Simulation summary

## W-Mn-Fe-Al compound WMnFeAl in F-43m, cubic, neutral V_Al center, 32-atom cell, from the pure elements
hybrid DFT (HSE06) results
remark: doubtful: it includes the strain energy of another functional's geometry
E_form: 1.39 eV

## strontium vanadium oxide (SrV₄O₁₀) in P-1, triclinic, Pd_V center (site 2 of 4), 1 in 8
r2SCAN+D3(BJ)-ATM results
net μ_spin per cell: 3 μ_B
highest spin magnetic moment among all atomic sites: 0.627 μ_B

## lanthanum copper sulfide (LaCu₃S₃) in R-3, rhombohedral, Y_La center, 1 in 4
DFT-PBEsol results
computed largest spacing between adjacent energy levels near the Fermi level: 1.151 eV
computed HOMO-LUMO gap: 1.151 eV

## Ti-Zn-Al compound Ti₃ZnAl₂ in P4/mmm, tetragonal, Pb_Al center, 1 in 18
DFT-PBEsol results
substitution energy E_sub: 1.12 eV

## tetragonal CsReO₄(001) in I4₁/amd, tetragonal, 14.7 Å film
DFT (r2SCAN) results
valence band maximum below the vacuum level: 7.69 eV

## NaInP in P-1
DFT-PBEsol results
Voigt–Reuss–Hill shear modulus: 15.76 GPa
Young's modulus (Voigt–Reuss–Hill average): 41.00 GPa
VRH Poisson's ratio: 0.301
aggregate compressional wave velocity VP: 3.834 km s⁻¹
shear sound speed (polycrystalline): 2.045 km s⁻¹
ΘD (elastic): 233.2 K

## Ca-Rh-Al compound Ca₂Rh₃Al in R-3m, rhombohedral, neutral V_Al center, 24-atom cell, from the pure elements
hybrid DFT (HSE06) results
remark: doubtful: it includes the strain energy of another functional's geometry
E_form: 3.38 eV

## Ni-Ag-Al compound NiAg₂Al₅ in R3m, rhombohedral
EAM (force field) results
Voigt–Reuss–Hill shear modulus: 32.37 GPa
Young's modulus (Voigt–Reuss–Hill average): 87.62 GPa
C11: 157.8 GPa
C12: 83.28 GPa
C13: 72.02 GPa
C33: 132.4 GPa

## Al₂Si₂O₇ in P2₁/c, monoclinic
rigid-ion Morse (force field) results
lowest optical-branch frequency at the BZ center (negative for an imaginary mode): 133.4 cm-1

## Ti5Sb3 in P63/mcm, W substituting for Ti (8-fold site), 1 in 20
DFT-PBEsol results
substitution energy E_sub: 1.90 eV

## Hf₄Sb₂AsP(11-20) in P-3m1, trigonal, 7.6 Å film
DFT-PBEsol results
electronic density of states near the Fermi level (within about 0.2 eV): 0.639 states/eV per atom

## Mn-Fe-Ni compound Mn₅Fe₂Ni₃ in Cmmm, orthorhombic
hybrid DFT (HSE06) results
remark: doubtful: it includes the strain energy of another functional's geometry
ΔHf: 0.08 eV/atom